Computed values

Q: What does r²SCAN+rVV10 give for the reaction Mo(CO)6 → Mo(CO)5* + CO* at a full inhibitor layer of butanoic acid (bound by nPrCOOH → C4H7O2* + ½ H2; 5.6 per nm²), less one molecule per cell, on bare TiN(100) surface (1.78 nm² cell) (remark: not checked against measurements; a product has no bond to the surface, and might desorb)?
A: The reaction energy (from the separated reactants to the adsorbed products) is 0.51 eV.

Q: What does transition-state theory on optB88-vdW//r²SCAN+rVV10 give for the reaction O-H* + MoCl5 → O-MoCl4* + HCl at a full inhibitor layer of acetylacetone (enol) (bound by Hacac + OH* → C5H7O2* + H2O; 3.3 per nm²) on a-HfO2 (6.7 OH/nm²) (1.19 nm² cell, gas at 10 Pa) (remark: not checked against measurements; from a constrained structure, not a true saddle; one patch of a glass that a learned potential made; with estimated vibrations)?
A: The log10 of the reaction probability per collision (400 °C) is -6.9.